Within DFT-r2SCAN, BeSnP2 [I-42d] is found to have a density of 3.96 g/cc, an E_compound − E_competing phases of 4 meV/atom and a crystal binding energy relative to isolated atoms of 3.75 eV/atom.
Within r2SCAN with the gap of HSE06, with independent particles, Ba2AlNbO6 [Fm-3m] is found to have a film k at 193 nm of 1.11 and a refractive index n of the film at 193 nm of 1.63.
Within r2SCAN+rVV10, TlNbO2F2 [Amm2] is found to have a formation energy of -2.71 eV/atom.
LiW2O4I2Br3 [P-1] was studied in r2SCAN+rVV10, where its average volume per atom equals 23.3 Å^3/atom.
ZnSiSe3 [I-42d] was studied in r2SCAN+rVV10, where its average volume per atom equals 23.8 Å^3/atom.
Mg3Zr4N7 [R3] was studied in DFT-r2SCAN, where its bulk elastic modulus equals 210 GPa.
Ta5Se8 [P-3m1] was studied in optB86b-vdW, where its density equals 9.42 g/cc, its E_compound − E_competing phases equals 144 meV/atom and its density of states at the Fermi energy equals 0.62 per eV per atom.
Within phonons at Γ and the response to a field (r2SCAN+rVV10), Te3S [P3_121] (temperature: 600, bands: hse06, carriers: electrons, doping: 19) is found to have a static dielectric constant used in AMSET of 23.8 and a polar phonon effective energy ħω_eff of 13 meV.
InB3O6 [R-3] (wavelength: 193, thickness: 1200, diameter: 40, bias: 3, gap: HSE06, bands: semilocal) was studied in a photodiode's simulation (drift-diffusion, with HSE06's gap and AMSET on r2SCAN's bands), where its QE at 193 nm equals 94 % and its J_sat equals 547.6 A/cm².
HgInAlSe4 [I-4] was studied in r2SCAN's bands fitted to HSE06's (with spin-orbit coupling), where its E_g used (HSE06+SOC) equals 1.78 eV.
Within perturbation theory (r2SCAN), chalcopyrite-ordered In0.5Ga0.5As (temperature: 300, bands: hse06, carriers: holes, doping: 19) is found to have an ion-clamped dielectric constant passed to AMSET of 12.2.
Within r2SCAN+rVV10, B4 MgSe is found to have a density of 3.29 g/cc, an E_compound − E_competing phases of 19 meV/atom and a crystal binding energy relative to isolated atoms of 3.71 eV/atom. As measured, MgSe (cubic) has a density of 4.2 g/cm³. As measured, MgSe (phase not stated) has a cohesive energy of 662 kJ/mol (heats of formation).
cubic BaSnO3 (temperature: 300, grain: 20) was studied in Boltzmann equation in the hybrid HSE06, where its average κ_L at 300 K (HSE06, BTE) equals 7.97 W m⁻¹ K⁻¹, its LTC in the most thermally resistive direction at 300 K from the phonon Boltzmann equation at the HSE06 level equals 7.97 W m⁻¹ K⁻¹, its ratio of κ_L along the most conductive direction to that along the least conductive at 300 K (Boltzmann transport, HSE06) equals 1.00, its HSE06-BTE average phonon linewidth normalized by frequency at 300 K equals 2.39 %, its κ_C/(κ_P + κ_C) at 300 K (phonon BTE, HSE06) equals 3.66 % and its directionally averaged HSE06 κ_L at 300 K with 20 nm grains equals 4.3 W m⁻¹ K⁻¹. In experiments on BaSnO3 (Pm-3m), the thermal conductivity is 9.7 W/(m K) (cubic, ceramic, 298 K, about 95% dense, laser flash).
MnPt5 [Cmmm] was studied in DFT-r2SCAN, where its calculated E_g equals 0.00 eV.
CrAlSi [I4mm] was studied in DFT-r2SCAN, where its shear modulus G equals 86 GPa and its modulus of elasticity equals 218 GPa.
Sr4Ga10Ge13(3 2 1) surface [I-43m] was studied in DFT-r2SCAN, where its surface formation energy equals 0.80 J/m².
AlSiCN [P3m1] (temperature: 300) was studied in Boltzmann equation in r2SCAN, where its κ_l,avg (300 K, phonon BTE, r2SCAN) equals 294.91 W m⁻¹ K⁻¹, its r2SCAN phonon thermal conductivity κ_ph in the direction of poorest heat conduction at 300 K equals 233.3 W m⁻¹ K⁻¹, its κ_L,max/κ_L,min at 300 K (r2SCAN, BTE) equals 1.40, its average frequency-normalised phonon linewidth at 300 K (Boltzmann transport, r2SCAN) equals 0.18 % and its Wigner coherence term as a fraction of the total lattice thermal conductivity at 300 K (r2SCAN, Boltzmann transport) equals 0.03 %.
Within DFT-HSE06, SnS [P2_13] is found to have a calculated smallest direct band-gap energy E_g,dir of 2.16 eV. Measurements on SnS (orthorhombic, Pnma) find a smallest direct gap of 1.3 eV.
The (011) surface of AcGaN2 [P212121] was studied in DFT-r2SCAN, where its surface formation energy equals 1.06 J/m².
Within DFT-PBEsol, SrRh2B3 [I4/mmm] is found to have an average volume per atom of 13.2 Å^3/atom.
BeMnO3 [R-3c] was studied in DFT-HSE06, where its calculated smallest direct band-gap energy E_g,dir equals 2.86 eV.
Within DFT-r2SCAN, NbGaSi [I4_1/amd] is found to have a density of 6.86 g/cc, an E_compound − E_competing phases of -7 meV/atom, a crystal binding energy relative to isolated atoms of 5.13 eV/atom and a density of states at the Fermi energy of 0.17 per eV per atom.
Within r2SCAN+rVV10, Ba(BrO3)2·H2O [Cc] is found to have an average volume per atom of 14.0 Å^3/atom.
Within r2SCAN+U, Nb3V3O8 [Cm] is found to have a maximum atomic magnetic moment μ_max of 2.06 μ_B, a saturation magnetisation μ_0M_s of 0.00 T and an energy of the lowest non-ferromagnetic order relative to the ferromagnetic state of -178 meV per magnetic atom.